DFT results

Within HSE06, the point defect B_Ge in hexagonal germania (charge 0, spin 1/2, about C1 symmetry, nucleus: O with 2 Ge at 1.74 to 1.75 Å, 2.89 Å from the atom with the most spin) is found to have a principal component of A(¹⁷O) with the smallest absolute value of -3.79 MHz, a principal component of A(¹⁷O) with the second-largest magnitude of -3.82 MHz, a ¹⁷O HFC principal value Aii (greatest in magnitude) of -10.1 MHz and a core-polarization contribution to the ¹⁷O isotropic hyperfine coupling constant of 1.38 MHz.